crystal & symmetry & system & theory & remark & net magnetic moment [μB per atom] \\
\hline
CrSe2 & P-3m1 & +1.5% biaxial strain in the (0001) plane, other dimensions held & r2SCAN & - & 0.8 \\
AuCrTe2 & P-3m1 & - & PBE & - & 0.8 \\
ScTe$_4$V & P$\bar{6}$m2 & - & vdW-DF-cx & - & 0.2 \\
TbCuIn & P-62m & - & PBEsol & - & 2.0 \\
CoPd2Ni & Pmm2 & - & r2SCAN+rVV10 & - & 0.8 \\
CuCrSnS4 & Imma & +3% shear strain between [100] and [001] & PBEsol & - & 0.0 \\
Br$_2$Cr$_2$OSe & Pmm2 & - & PBE & - & 1.0 \\
ThCr2Si2-type Co$_2$PrSi$_2$ & - & (001) biaxial strain, ε$_∥$ = +1.6%, ε$_⊥$ = 0 & PBE & doubtful: the cells may be in different spin or electronic states, so their differences needn't come from the stated change & 0.5 \\
AlCo$_4$Fe$_2$In & R$\bar{3}$m & - & LDA & - & 1.2 \\
CaCoF$_6$Mg & P$\bar{3}$1c & - & PBE+U & - & 0.3 \\
Fe$_5$MnSe$_6$ & P$\bar{3}$m1 & +2.4% (0001) biaxial strain & LDA & - & 0.5 \\
B$_2$FeNi & Amm2 & -2.4% (001) biaxial strain & PBE & - & 0.3 \\